Computed values

am-Ga2O3, O atom (bonded to 3 Ga; 3.63 Å from the defect) at an O vacancy holding one H (charge -1; as H on metal; the missing O was bonded to 3 Ga; nearest metals Ga at 1.1 Å, Ga at 1.6 Å, Ga at 2.5 Å, Ga at 3.1 Å and Ga at 3.4 Å) by r²SCAN (remark: not checked against measurements; a learned potential made the glass; metals trap two of the electrons, and in HSE06 such forms are almost never as stable as charge +1; without the cell's charged background, about 0.2 eV higher per unit of positive charge; with the core hole its sign may differ) → initial-state contribution to the O 1s binding energy shift from the average over O atoms in the defect-free film -0.54 eV, initial-state ΔBE(O 1s) vs. the same atom without the defect 0.09 eV
am-In2O3, O atom (bonded to 4 In; 3.38 Å from the defect) at interstitial H (charge +1; as a hydroxyl; nearest metals In at 2.5 Å, In at 2.6 Å, In at 2.7 Å, In at 2.8 Å and In at 3.0 Å) by r²SCAN (remark: not checked against measurements; a learned potential made the glass; without the cell's charged background, about 0.2 eV higher per unit of positive charge; with the core hole its sign may differ) → initial-state contribution to the O 1s binding energy shift from the average over O atoms in the defect-free film 0.18 eV, initial-state ΔBE(O 1s) vs. the same atom without the defect -0.05 eV
amorphous In-Zn oxide (In:Zn = 1:3), O atom (of a hydroxyl; neighbours Zn at 1.98 Å (which has 4 O), Zn at 2.05 Å (4 O), Zn at 2.21 Å (4 O); H at 0.969 Å; 0.97 Å from the defect) at interstitial H (charge +1; as a hydroxyl; nearest metals Zn at 2.4 Å, Zn at 2.4 Å, Zn at 2.5 Å, Zn at 2.9 Å and Zn at 2.9 Å) by r²SCAN (remark: not checked against measurements; a learned potential made the glass; without the cell's charged background, about 0.2 eV higher per unit of positive charge; with the core hole its sign may differ) → initial-state contribution to the O 1s binding energy shift from the average over O atoms in the defect-free film 1.22 eV, initial-state ΔBE(O 1s) vs. the same atom without the defect 1.85 eV
amorphous In-Ga-Zn-O (In:Ga:Zn = 2:2:1), O atom (bonded to 3 Ga; 3.39 Å from the defect) at interstitial H (charge -1; as a hydroxyl; nearest metals Ga at 2.4 Å, In at 2.6 Å, In at 2.7 Å, In at 3.2 Å and In at 3.2 Å) by r²SCAN (remark: not checked against measurements; a learned potential made the glass; metals trap two of the electrons, and in HSE06 such forms are almost never as stable as charge +1; includes a lasting rearrangement of the glass; without the cell's charged background, about 0.2 eV higher per unit of positive charge; with the core hole its sign may differ) → initial-state contribution to the O 1s binding energy shift from the average over O atoms in the defect-free film 0.63 eV, initial-state ΔBE(O 1s) vs. the same atom without the defect 0.03 eV
amorphous In-Ga-Zn oxide (In:Ga:Zn = 1:3:2), O atom (bonded to 2 Ga and 1 Zn; 3.08 Å from the defect) at an O vacancy holding one H (charge +1; as H on metal; the missing O was bonded to 2 In and 1 Ga; nearest metals Ga at 1.8 Å, In at 2.1 Å, In at 2.2 Å, Ga at 3.1 Å and Ga at 3.2 Å) by r²SCAN (remark: not checked against measurements; a learned potential made the glass; without the cell's charged background, about 0.2 eV higher per unit of positive charge; with the core hole its sign may differ) → initial-state contribution to the O 1s binding energy shift from the average over O atoms in the defect-free film 0.51 eV, initial-state ΔBE(O 1s) vs. the same atom without the defect 0.16 eV
amorphous In-Ga-Zn oxide (In:Ga:Zn = 10:1:1), O atom (bonded to 3 In and 1 Ga; 3.32 Å from the defect) at interstitial H (charge -1; as H on metal; nearest metals In at 1.8 Å, In at 2.7 Å, In at 2.7 Å, In at 3.1 Å and In at 3.1 Å) by r²SCAN (remark: not checked against measurements; a learned potential made the glass; usually not the lowest form at this charge; without the cell's charged background, about 0.2 eV higher per unit of positive charge; with the core hole its sign may differ) → initial-state contribution to the O 1s binding energy shift from the average over O atoms in the defect-free film 0.09 eV, initial-state ΔBE(O 1s) vs. the same atom without the defect -0.08 eV
amorphous Ga-Zn oxide (Ga:Zn = 5:1), O atom (bonded to 2 Ga and 1 Zn; 2.88 Å from the defect) at interstitial H (charge -1; as H on metal; nearest metals Ga at 1.7 Å, Ga at 2.0 Å, Ga at 2.5 Å, Zn at 2.9 Å and Ga at 3.1 Å) by r²SCAN (remark: not checked against measurements; a learned potential made the glass; usually not the lowest form at this charge; without the cell's charged background, about 0.2 eV higher per unit of positive charge; with the core hole its sign may differ) → initial-state contribution to the O 1s binding energy shift from the average over O atoms in the defect-free film -0.04 eV, initial-state ΔBE(O 1s) vs. the same atom without the defect -0.09 eV
amorphous In-Ga-Zn-O (In:Ga:Zn = 4:2:3), O atom (bonded to 3 In and 1 Zn; 3.79 Å from the defect) at an O vacancy (charge +2; the missing O was bonded to 1 In, 1 Ga and 1 Zn; nearest metals Zn at 2.1 Å, Ga at 2.4 Å, In at 2.5 Å, In at 3.0 Å and Zn at 3.0 Å) by r²SCAN (remark: not checked against measurements; a learned potential made the glass; without the cell's charged background, about 0.2 eV higher per unit of positive charge; with the core hole its sign may differ) → initial-state contribution to the O 1s binding energy shift from the average over O atoms in the defect-free film -0.25 eV, initial-state ΔBE(O 1s) vs. the same atom without the defect 0.08 eV